{"formula": "Sc4BiS2", "sg": "Cmcm", "xc": "the Boltzmann equation for a metal (r2SCAN, scaled by Ziman's formula, with PBEsol's spin-orbit correction)", "electron-phonon resistivity at 77 K in the Ziman approximation [μΩ·cm]": 12.07}
{"formula": "Y4Mg3Sn", "sg": "Im-3m", "case": "spin-orbit: if heavy", "xc": "the Boltzmann equation for a metal (r2SCAN, scaled by Ziman's formula, with PBEsol's spin-orbit correction)", "electron-phonon resistivity at 77 K in the Ziman approximation [μΩ·cm]": 5.32}
{"formula": "Sc2TaC2", "sg": "C2/c", "xc": "the Boltzmann equation for a metal (r2SCAN, scaled by Ziman's formula, with PBEsol's spin-orbit correction)", "electron-phonon resistivity at 77 K in the Ziman approximation [μΩ·cm]": 2.16}
{"formula": "CrB-type HfAl", "sg": "Cmcm", "xc": "the Boltzmann equation for a metal (r2SCAN, scaled by Ziman's formula, with PBEsol's spin-orbit correction)", "electron-phonon resistivity at 77 K in the Ziman approximation [μΩ·cm]": 4.59}